DFT results

[PET-OMAD-S (machine-learned potential)] Cs2TeSeS4 (P1, triclinic): bulk elastic modulus = 15 GPa
[HSE06+D3(BJ)] InGaSe2, two-dimensional structure, 180°-twisted bilayer with Se in the hollow position: calculated E_g^dir = 1.916 eV